With PBEsol+SOC, we obtain for the (11-20) surface of FrKCl2 (R-3m) (11.7 Å film) a computed band gap of 3.97 eV.
With HSE06 hybrid DFT, we obtain for rhombohedral Sc4Rh2CoPd(10-10) surface (R-3m, #166) (6.5 Å film) (remark: doubtful: it includes the strain energy of another functional's geometry) a surface energy of 1.76 J/m2.
Calculations on rhombohedral Cs3Rb2CuBi2 (R-3m, #166) with PET-OMat-S (machine-learned potential) yield a formation energy of -0.29 eV/atom.
With rVV10, we obtain for a sheet of Sb4STe5 (C2/m) (1 layer) an ionization energy of 5.09 eV.
With HSE06 hybrid DFT, we obtain for tetragonal Au5Cu4Ge(1 0 1) surface (P4/mmm, #123) (12.2 Å film) (remark: doubtful: it includes the strain energy of another functional's geometry) a surface energy of 0.98 J/m2.
Calculations on rhombohedral Co5Te6(10-11) surface (R-3, #148) (16.2 Å film) with MACE-MPA-0 (machine-learned potential) yield a surface energy of 0.51 J/m2.
With GGA-PBEsol, we obtain for rhombohedral Co4PtNi2 (R3m, #160) a density of states within about 0.2 eV of the Fermi level of 1.163 states/eV per atom, a spin polarisation near the Fermi level of -72.60 % and a largest spin moment on one atom of 1.805 μB.
Calculations on tetragonal Ti3TaRu4(1 1 0) surface (P4/mmm, #123) (6.5 Å film) with GGA-PBEsol yield a work function of 4.67 eV.
With r2SCAN meta-GGA, we obtain for monoclinic Cd3Hg2S3Se2(1 0 0) surface (C2, #5) (9.4 Å film) an electron affinity of 4.59 eV.
Calculations on triclinic SbBO3 (P-1, #2) with rVV10 yield a computed smallest direct gap of 3.465 eV.
Calculations on monoclinic BaPdSeS (P21/m, #11) with WC yield a computed band gap of 0.18 eV.
Calculations on La-site Gd (Gd_{La}) in monoclinic LaY5N6 (C2/m, #12) (1 in 4) with GGA-PBEsol yield a computed gap between filled and empty levels of 0.060 eV.
With GGA-PBEsol, we obtain for trigonal KCdSbCl6(11-20) surface (P312, #149) (3.4 Å film) an electron affinity of 4.22 eV.
Calculations on Ag substituting for Zn (next to 2 Pd and 10 Zn) in PdZn8 (I4/mmm) (1 in 24) with SevenNet-0 (machine-learned potential) yield a substitution energy of -0.17 eV.
With PET-MAD-S 1.6 (machine-learned potential), we obtain for tetragonal Sr3Mg3CdLa (I4mm, #107) a formation energy of -0.13 eV/atom.
With r²SCAN+rVV10, we obtain for a 2D form of Hf3SnSe6Te2 (remark: doubtful) a work function of 5.58 eV.